Crystal & Space group & Case & Functional & Remark & Result \\
\hline
wurtzite GaN & P63mc & F on N's site next to Sc on Ga's site, net spin 1 μB at charge +1 and 0 μB at charge 0 & hybrid DFT (HSE06) & one charge is never the lowest (negative U); it has rearranged away from the named sites & (0/+1) charge transition level above the VBM 2.43 eV; (0/+1) charge transition level below the CBM 0.78 eV \\
reaction Al(N(CH3)2)I2* → Al(N(CH3)2)I* + I* on Al-terminated D023-ZrAl3(110) & - & - & harmonic transition-state theory on RPBE//rev-vdW-DF2 & no saddle was found on the path & log10 of the reverse rate constant in s⁻¹ at 300 °C, per site at unit coverages 9.1; common logarithm of the reaction probability per molecule striking the surface from the gas at 300 °C 0.0 \\
fluorinated monoclinic HfO₂(1̄11) surface at a F coverage of 18.3 nm⁻² & - & reaction Hf(NMe2)2* + F* + Ga(NMe2)3(g) → Hf(NMe2)3* + GaF(NMe2)2(g) at a top Hf atom (originally bonded to 6 F; already out on the surface, 6.3 Å from its lattice site), after surface restructuring, in a cell of 1.31 nm² & r2SCAN+rVV10 & not checked against measurements; includes a rearrangement of the surface; the last uptake includes an O atom's return to its site; the surface has many rebuilt forms, and lower ones may exist; the surface is metastable, as it has a lower form & reaction energy ΔE for taking up the ligand 0.72 eV \\
a-HfO₂ (6.7 F/nm²) & - & Hf atom (bonded to 3 N and 5 C, and to F of the surface) of intact adsorbed HfCp(NMe2)3, coverage = 0.84/nm2 & r2SCAN on r2SCAN+rVV10 geometries & one small patch, and a learned potential made the glass; the surface is metastable, as it has a lower form & atoms-in-molecules (AIM) charge on Hf in the ground state 2.33 e; QTAIM charge of Hf in the presence of the core hole, including the hole's charge 2.26 e; screening electrons gained by the adsorbate with the core hole (Bader count, which overstates charge transfer) 0.16 \\
ordered Sc₀.₁₂₅Al₀.₈₇₅N & Cm & substitutional Pb impurity at the Sc site (Pb_Sc), ordered phase of the alloy, optimal growth conditions for incorporation, chemical potentials of 0 eV (Pb) and -3.33 eV (Sc) relative to their elemental references & r2SCAN with HSE06 band edges & the host itself is unstable; the chemical potentials are unsure; not checked against measurements & formation energy (charge +1, Fermi level at VBM) 0.14 eV; formation energy (charge 0, Fermi level at VBM) 3.84 eV; formation energy (charge -1, Fermi level at VBM) 7.73 eV; formation energy (charge -2, Fermi level at VBM) 13.62 eV; midgap formation energy 2.81 eV \\
one Nb atom on free-standing monolayer 1H-MoTe2 with one Mo vacancy & - & - & rev-vdW-DF2 on r2SCAN+rVV10 geometries & not checked against measurements; leaving the opening costs more & through-sheet diffusion barrier from the deepest site 7.20 eV \\
diamond (carbon) & - & Be on a lattice site (Be_C), charge -1, spin 1/2, about C3v symmetry, nucleus: C with 3 C at 1.50 to 1.53 Å and 1 Be at 1.63 Å, 2.72 Å from the atom with the most spin, mean of 3 alike & hybrid DFT (HSE06) & - & carbon-13 contact hyperfine coupling 11.6 MHz; axial component b of the carbon-13 hyperfine tensor (A∥ = a + 2b) 5.67 MHz; Voronoi spin population of the atom 0.040 electrons; atomic s spin population ρ_s (PAW sphere) 0.002 electrons; integrated p spin density inside the atomic PAW sphere 0.027 electrons \\
an antiparallel bilayer of MgI2 in AbC AcB stacking & - & sites lettered from the bottom, anions in capitals & optB86b-vdW & not checked against measurements; sensitive to the choice of valence shells & interlayer spacing d (between the facing atomic planes) 3.512 Å \\
rhombohedral yttrium oxyfluoride & R3̄m & Au in an interstitial position (Auᵢ), μ_i = μ_i(pure element) for every species & r2SCAN with HSE06 band edges & a lower state may be missing; not checked against measurements & midgap formation energy 5.44 eV; equilibrium charge state for a mid-gap Fermi level 1 e \\
(2×1) Si₀.₅Ge₀.₅(100) with one hydrogen atom chemisorbed on each atom of the surface dimers & - & etch step (*Ge)2(*SiH)Ge• + CF4(g) → (*Ge)2(*SiH)GeF + CF3(g) (the dangling bond taking F from CF4), in-plane cell area of 1.22 nm² & transition-state theory on HSE06-D3(BJ)//r2SCAN+rVV10 with a ωB97M-V cluster correction & r2SCAN+rVV10 missed its lab check on barriers; one random arrangement of the alloy; semilocal DFT tends to lower or remove radicals' barriers & log10 of the elementary-step rate per free surface site in s⁻¹ from the gas at p = 1 Torr and T = 25 °C -27.4; log10 of the elementary-step rate per free surface site in s⁻¹ from the gas at p = 1 Torr and T = 250 °C -14.1; log10 of the elementary-step rate per free surface site in s⁻¹ from the gas at p = 1 Torr and T = 600 °C -6.7; log₁₀ of the surface reaction rate constant k (s⁻¹) from the adsorbed state at 25 °C -19.4; log₁₀ of the surface reaction rate constant k (s⁻¹) from the adsorbed state at 250 °C -5.4 \\
α-aluminum oxide & - & F-La pair (F_O–La_Al), charge +1, atom: F with 3 Al at 1.92 to 2.17 Å and 1 La at 2.57 Å, part of the defect & r2SCAN ΔSCF & such values missed their lab check, which had only other elements & F 1s core-level shift with respect to F_O in the +1 charge state -0.45 eV; initial-state term of ΔE_B(F 1s) (reference: F on the O site, defect charge +1) -0.42 eV; final-state contribution to the F 1s core-level shift relative to F on the O site in charge state +1 -0.03 eV \\
Zn₂SiO₄ in non-crystalline form & - & reaction Si-O + H2 → Si-H + H-O of one molecule with one Si-O bond, one site chosen for a low-lying TS, bond length 1.6 Å, attacked Si neighbors: 4 O, leaving O neighbors: 1 Si + 1 Zn, Si–O–Zn angle: 109° & PBE0-D3(BJ) on r2SCAN+rVV10 geometries & the same calculation in r2SCAN+rVV10 missed its lab check on reaction energies; a learned potential made the glass; other bonds change too; the search is unsure in glasses with a metal; reducing the cations instead may be far more favourable & ΔE_rxn (vs. free molecule + empty glass, negative = favourable) 0.39 eV \\